First-principles data

With PBEsol, we obtain for Si: silicon with 2 Sn added and 3 Si removed, structure fca188 an energy from the start of -0.12 eV.